According to r²SCAN, Na2V3O6F5 (Cc, no. 9) has a V/N of 12 A^3/atom.
At the DFT-LDA level, NbSbS2 (P-6m2, no. 187) shows a V/N of 20 A^3/atom.
At the r²SCAN+rVV10 level, LaCl3 (Pm-3m, no. 221) shows a V/N of 26 A^3/atom.
At the r²SCAN level, Ag2CaGeS4 (I222) shows a V/N of 22 A^3/atom.